{"formula": "MgCdSSe", "sg": "P3m1", "case": "As substituting for S (site 3 of 3), 1 in 9", "xc": "MACE-MPA-0+D3(BJ) (machine-learned potential)", "energy of substitution [eV]": 2.4}
{"formula": "monoclinic magnesium sesquicarbide (Mg2C3)", "sg": "C2/m", "case": "(010) surface plane, 11.6 Å thick film", "xc": "PBEsol", "ionization potential (IP) [eV]": 4.3}